Computed values

Si: the Si(001) surface with 1 C, 1 O and 2 H added, structure 39c75f | r2SCAN meta-GGA | ΔE vs. initial structure -4.63 eV